First-principles data

[DFT-PBEsol] TaPt2 (Fd-3m): Poisson's ratio (Hill) = 0.298, longitudinal sound velocity vl (polycrystalline) = 4.844 km/s, isotropic aggregate VS = 2.601 km/s, ΘD (elastic) = 342.1 K
[DFT (r2SCAN)] CsCl-type AgLa (Pm-3m): Poisson's ratio (Hill) = 0.371, longitudinal sound velocity vl (polycrystalline) = 3.209 km/s, isotropic aggregate VS = 1.451 km/s, ΘD (elastic) = 160.9 K; vs measured: Debye temperature = 125 K (cubic, calorimetric)
[DFT (LDA)] sodium calcium phosphide (NaCaP) (F4̄3m): Poisson's ratio (Hill) = 0.248, longitudinal sound velocity vl (polycrystalline) = 6.035 km/s, isotropic aggregate VS = 3.492 km/s, ΘD (elastic) = 399.0 K
[DFT-PBEsol] Fe-Al-Ga compound Fe₂Al₃Ga (Fd3̄m): Poisson's ratio (Hill) = 0.283, longitudinal sound velocity vl (polycrystalline) = 6.745 km/s, isotropic aggregate VS = 3.709 km/s, ΘD (elastic) = 521.0 K
[hybrid DFT (HSE06)] potassium vanadium nitride (KVN₂) (Fd3̄m): Poisson's ratio (Hill) = 0.358, longitudinal sound velocity vl (polycrystalline) = 7.681 km/s, isotropic aggregate VS = 3.616 km/s, ΘD (elastic) = 470.6 K
[DFT-PBEsol] vanadium iridium nitride (V₃IrN) (Pm3̄m): Poisson's ratio (Hill) = 0.298, longitudinal sound velocity vl (polycrystalline) = 6.747 km/s, isotropic aggregate VS = 3.618 km/s, ΘD (elastic) = 531.2 K